fluorite-type PtAl2, +2% biaxial strain in the (001) plane, other dimensions held / DFT-PBEsol / lowest zone-centre optic mode frequency (negative when imaginary) 219.7 cm⁻¹